Computed values

Calculations on rutile-type TiO2 ((110) film strained 50% of the way to the lattice of SnO2, space group Ima2, the ideal rutile cell's axes a ≤ b, single domain at 0 K and fixed strain) with LDA (remark: the same calculation in r2SCAN+rVV10 missed its lab check; the cell is polar, so this may be a frozen ferroelectric's response; its symmetry isn't settled; undoped rutile TiO2 comes out much too soft) yield an out-of-plane dielectric constant between fields of ±1 MV/cm of 65.8, an out-of-plane polarization change ΔP_⊥ under an applied field of 1 MV/cm of 5.73 μC/cm2 and an energy-storage density W at 1 MV/cm normal to the film of 2.88 J/cm³. Calculations on an anatase cell of 8 TiO2 units in which gallium replaces 1 of the titanium atoms and chlorine replaces 1 of the oxygen atoms (lowest arrangement found, stress-free, space group P1, the ideal anatase cell's axes a ≤ b, single domain at 0 K and fixed strain) with LDA (remark: the same calculation in r2SCAN+rVV10 missed its lab check) yield a ΔD/(ε_0 ΔE) along a between E = ±1 MV/cm of 28.3, an induced polarization along the a axis at 1 MV/cm for the stiffer field polarity of 2.40 μC/cm2, a W_st (1 MV/cm, E ∥ a, stiffer sense) of 1.19 J/cm³, a polarization change ΔP along a under 1 MV/cm applied in the dielectrically softer sense of 2.44 μC/cm2 and an a-axis stored energy density U at 1 MV/cm for the softer polarity of 1.22 J/cm³.